Simulation summary

According to DFT (PBEsol), Co3Ge2 (cobalt germanide) (#62) has a formation energy of -0.2 eV per atom. At the DFT (r2SCAN) level, MnAlSi62 (manganese aluminum silicide) (#160) shows a formation energy of 0.0 eV per atom.